Simulation summary

HSE06-D3(BJ)//r2SCAN+rVV10 gives the reaction C2H5* → H* + C2H4(g) (β-hydride elimination; the group's β H atom goes to a surface Ge atom that is two bonds from its site) at the two atoms of one dimer (Ge-C2H5 and Ge-H) on Ge(001) 2×1 surface without co-adsorbates (2.56 nm² cell) (remark: not checked against measurements) a barrier height of 2.01 eV, a barrier for the back reaction of the adsorbed products of 0.59 eV and a max(Ej − Ei) over all states i and later states j of the reaction path, including the desorbed state of 2.10 eV.

ωB97M-V//r2SCAN+rVV10 predicts that the reaction O-Hf(NEt2)3* + H2O + H2O → O-Hf(NEt2)2(OH)* + HNEt2 + H2O (co-reactant's ligand exchange; following O-H* + Hf(NEt2)4 → O-Hf(NEt2)3* + HNEt2; the grafted Hf is bonded to one O and one OH of the surface) on α-cristobalite SiO2(101) with 4.9 single silanols per nm² (1.63 nm² cell) (remark: r2SCAN+rVV10 missed its lab check on barriers; a barrierless path may exist; a higher saddle may lie on the way; a lower path may exist) has a forward reaction barrier from the adsorbed state of 0.56 eV and an apparent barrier referenced to separated reactants of -0.47 eV.

r2SCAN+rVV10 gives the reaction C6H6 → C6H5* + H* (by C-H scission, with the H going to the surface's N) on bare (100) face of TiN (1.16 nm² cell) (remark: this method missed its lab check on barriers; its electronic state is in doubt) a transition-state energy relative to the adsorbed state of 1.58 eV and a transition-state energy referenced to the reactants at infinite separation of 0.79 eV.

RPBE//r2SCAN+rVV10 gives the etch step HBr(g) → Br (on 2 Mo) + H (on 1 N) (HBr splitting its H-Br bond, starting over Mo and N) on pristine β-Mo2N(001) (1.44 nm² cell) (remark: not checked against measurements; its electronic state is in doubt; r2SCAN+rVV10's magnetism here may be an artefact; the surface is metastable, as it has a lower form) an intrinsic barrier from the adsorbed state of 0.03 eV, an energy of the TS referenced to the separated reactants of 0.10 eV, a barrier height for the reverse reaction of 1.30 eV and an overall energy barrier (largest energy rise from any state to any later state) of 0.10 eV.

ωB97M-V//r2SCAN+rVV10 predicts that the reaction MoO2(acac)2 → MoO2(acac)* + acac* (MoO2(acac)2 = bis(acetylacetonato)dioxomolybdenum) on native oxide of tungsten, modeled as amorphous WO3 with 4.1 OH per nm² (1.46 nm² cell) (remark: r2SCAN+rVV10 missed its lab check on barriers; from a constrained structure, not a true saddle; one patch of a glass that a learned potential made) has a transition-state energy relative to the adsorbed state of 1.72 eV and a transition-state energy referenced to the reactants at infinite separation of 0.31 eV.

r2SCAN+rVV10 predicts that the reaction CCTBA → CO* + C11H10Co2O5* (dissociative adsorption) on bare (0001) surface of α-Al2O3 (1.37 nm² cell) (remark: this method missed its lab check on barriers; a lower path may exist; a more strongly bound state lies off this path) has a forward reaction barrier from the adsorbed state of 1.79 eV and an overall activation energy, largest rise from any state to a later one of 1.79 eV.

r2SCAN+rVV10 predicts that the reaction Si-N + HF → Si-F + H-N of one molecule with one Si-N bond in amorphous SiBCN containing 8 atomic percent hydrogen (modeled as Si28B24N54C8H10) (at the bond with the lowest transition state found) (remark: barely checked against measurements; the glass is a bond-switching model; this glass's gap and easiest reactions may be those of defects; probably about 0.2 eV too low, to judge by coupled cluster on molecules; the molecule may have easier ways to react; the attacked bond doesn't fully break) has an E_act with respect to the molecule's most favorable state next to the bond of 0.17 eV.

ωB97M-V//r2SCAN+rVV10 with a CCSD(T) cluster correction gives the reaction O-H* + O-MoO2Cl* → (O)2MoO2* + HCl (later ligand exchange; following O-H* + MoO2Cl2 → O-MoO2Cl* + HCl; the grafted Mo is bonded to one O of the surface) on Si(100)-(2×1) with one OH and one H per dimer, all OH on the same side of the dimer row (1.18 nm² cell) (remark: r2SCAN+rVV10 missed its lab check on barriers) a barrier height of 0.92 eV and a barrier for the back reaction of the adsorbed products of 0.41 eV.

HSE06-D3(BJ)//r2SCAN+rVV10 predicts that the reaction Si-H* + HfCl4 → Si-HfCl3* + HCl (ligand exchange on a hydrogen-ended surface) on 4H-SiC(0001), with one H on each top Si atom (0.98 nm² cell) (remark: not checked against measurements; on the hexagonally stacked one of this polytype's two terraces) has a forward reaction barrier from the adsorbed state of 2.60 eV, an apparent barrier referenced to separated reactants of 2.08 eV, a barrier for the back reaction of the adsorbed products of 0.54 eV and a max(Ej − Ei) over all states i and later states j of the reaction path, including the desorbed state of 2.60 eV.

RPBE//r2SCAN+rVV10 predicts that the reaction Si2H6(g) → Si2H5* + H* (dissociative adsorption; Si2H5 goes to the Ge atom and H to the Si atom) at the two atoms of one dimer (bare Ge and bare Si) on bare germanium (001) wafer surface, 2×1 reconstructed (2.56 nm² cell) (remark: r2SCAN+rVV10 missed its lab check on barriers) has a forward reaction barrier from the adsorbed state of 0.24 eV, an apparent barrier referenced to separated reactants of 0.48 eV, a reverse activation barrier Ea(rev) of 1.60 eV and an overall activation energy, largest rise from any state to a later one of 0.48 eV.

r2SCAN+rVV10 predicts that the reaction N-H* + Hf(NMe2)4 → N-Hf(NMe2)3* + HNMe2 (first ligand exchange) on amorphous Si3N4 with 4.3 NH2 and 4.3 NH per nm² (1.16 nm² cell) (remark: this method missed its lab check on barriers; a more strongly bound state lies off this path; its edge-sharing tetrahedra may be unusually reactive; one patch of a glass that a learned potential made) has a forward reaction barrier from the adsorbed state of 0.40 eV.

optB88-vdW//r2SCAN+rVV10 predicts that the reaction MoCl5 → MoCl4* + Cl* at a full inhibitor layer of acetic acid (bound by AcOH → C2H3O2* + ½ H2; 7.4 per nm²) on clean W(110) (1.48 nm² cell) (remark: not checked against measurements; from a constrained structure, not a true saddle; the adsorbed precursor is ionized, so this holds only at about one per cell; the inhibitors move aside, over an unknown barrier) has a transition-state energy relative to the adsorbed state of 4.28 eV.

r2SCAN+rVV10 predicts that the reaction Ru(dmbd)(CO)3 → C9H9O3Ru* + H* (by C-H scission; Ru(dmbd)(CO)3 = tricarbonyl(2,3-dimethylbutadiene)ruthenium) on amorphous MoO3, OH coverage 4.1 nm⁻² (native MoOx model) (1.46 nm² cell) (remark: this method missed its lab check on barriers; an electron probably moves on adsorption; from a constrained structure, not a true saddle; one patch of a glass that a learned potential made) has a transition-state energy relative to the adsorbed state of 1.42 eV.

optB88-vdW//r2SCAN+rVV10 gives the reaction O-H* + HfCpCl3 → O-HfCl3* + CpH (HfCpCl3 = trichloro(cyclopentadienyl)hafnium) on amorphous TiO2 with 4.1 OH per nm² (1.46 nm² cell) (remark: r2SCAN+rVV10 missed its lab check on barriers; one patch of a glass that a learned potential made) a transition-state energy relative to the adsorbed state of 0.99 eV and a transition-state energy referenced to the reactants at infinite separation of -0.71 eV.